## In-Ga-Zn oxide (amorphous, 2:3:1 metal atomic ratio), O atom (of a hydroxyl; neighbours Ga at 2.01 Å (which has 5 O), In at 2.18 Å (6 O), In at 2.38 Å (6 O); H at 0.972 Å; 0.97 Å from the defect) at interstitial H (charge +1; as a hydroxyl; nearest metals Ga at 2.5 Å, In at 2.6 Å, In at 2.8 Å, In at 2.8 Å and In at 3.1 Å)
r²SCAN ΔSCF results
remark: a learned potential made the glass; without the cell's charged background, about 0.2 eV higher per unit of positive charge
core-level O 1s binding-energy shift (relative to its element's mean in the defect-free film): 1.47 eV

## In-Ga-Zn oxide (amorphous, 4:1:1 metal atomic ratio), O atom (neighbours Zn at 1.95 Å (which has 5 O), In at 2.17 Å (5 O), In at 2.20 Å (5 O), In at 2.29 Å (7 O); 2.58 Å from the defect) at interstitial H (charge -1; as H on metal; nearest metals Zn at 1.7 Å, In at 1.9 Å, In at 3.1 Å, Zn at 3.2 Å and In at 3.2 Å)
HSE06 ΔSCF on r²SCAN geometries results
remark: not checked against measurements; a learned potential made the glass; usually not the lowest form at this charge; without the cell's charged background, about 0.2 eV higher per unit of positive charge
core-level O 1s binding-energy shift (relative to its element's mean in the defect-free film): -0.68 eV

## SiO2 on Si0.5Ge0.5(001) strained to Si, O atom (bonded to 2 Si at 1.61 to 1.67 Å with an angle of 131°; 3.1 Å from the defect's centre; 1.5 Å into the amorphous SiO2 from the interface) at a Si dangling bond (backed by two Si and one Ge, a centre of the Pb family) (charge -1; 0.7 Å into the Si0.5Ge0.5 from the interface) in a stack
HSE06 ΔSCF results
remark: atoms' shifts narrowly missed their lab check; one small model of the interface; the alloy is an ordered stand-in
core-level O 1s binding-energy shift (relative to the mean line inside the amorphous SiO2 without the defect): -1.51 eV

## monoclinic HfO2, Sn_Hf–V_O pair, charge -2, on the O site with 3 Hf at 2.04 to 2.14 Å, atom: O with 2 Hf at 1.98 to 2.08 Å and 1 Sn at 2.16 Å, 2.2 Å from the defect
r²SCAN ΔSCF results
remark: such values missed their lab check
core-level O 1s binding-energy shift (relative to the same site in the perfect crystal): -0.92 eV
core-level O 1s binding-energy shift (relative to the mean over O's sites in the perfect crystal): -1.16 eV
initial-state part of the O 1s shift (relative to the same site in the perfect crystal): -0.68 eV
final-state (screening) part of the O 1s shift (relative to the same site in the perfect crystal): -0.24 eV

## non-crystalline HfO2 layer over a non-crystalline In3GaZn2O8 underlayer, O atom (bonded to 1 H at 0.97 Å and 2 Hf at 2.10 to 2.29 Å; bonded to the added H; 1.4 Å into the amorphous HfO2 from the interface) at an O vacancy with added 2 H (charge +4; 0.7 Å into the amorphous HfO2 from the interface) in a stack
r²SCAN ΔSCF on HSE06 geometries results
remark: atoms' shifts narrowly missed their lab check; one small model of the interface; includes a wider rearrangement of the stack; the passivant doesn't stay bonded at the defect
core-level O 1s binding-energy shift (relative to the mean line inside the amorphous HfO2 without the defect): 1.94 eV

## bixbyite In2O3 (space group Ia-3), Zr_In–O_i pair, charge -1, on the In site with 6 O at 2.13 to 2.23 Å, atom: O with 1 Zr at 2.02 Å, 3 In at 2.14 to 2.40 Å and 4 O at 2.47 to 2.59 Å, part of the defect
HSE06 ΔSCF on r²SCAN geometries results
remark: such values missed their lab check
core-level O 1s binding-energy shift (relative to the perfect crystal): -1.47 eV

## non-crystalline Al2O3 layer over a non-crystalline InGaZn4O7 underlayer, O atom (bonded to 2 Al at 1.79 to 1.81 Å and 1 Zn at 1.92 Å; bonded to the added Zn; 5.2 Å into the amorphous Al2O3 from the interface) at Zn on Al's site (charge -1; 5.2 Å into the amorphous Al2O3 from the interface) in a stack
PBEsol ΔSCF on HSE06 geometries results
remark: atoms' shifts narrowly missed their lab check; one small model of the interface
core-level O 1s binding-energy shift (relative to the same atom without the defect): -1.04 eV
initial-state part of the O 1s shift (relative to the same atom without the defect): -0.86 eV
final-state (screening) part of the O 1s shift (relative to the same atom without the defect): -0.18 eV

## SiO2/Si(001) interface, added O atom (bonded to 1 H at 0.96 Å and 1 Si at 1.62 Å with an angle of 118°; 2.7 Å into the amorphous SiO2 from the interface) at a Si dangling bond (backed by three O) with added OH (charge 0; 2.6 Å into the amorphous SiO2 from the interface) in a stack
PBEsol ΔSCF on HSE06 geometries results
remark: atoms' shifts narrowly missed their lab check; one small model of the interface
core-level O 1s binding-energy shift (relative to the mean line inside the amorphous SiO2 without the defect): 0.25 eV
initial-state part of the O 1s shift (relative to the mean line inside the amorphous SiO2 without the defect): 0.06 eV
final-state (screening) part of the O 1s shift (relative to the mean line inside the amorphous SiO2 without the defect): 0.19 eV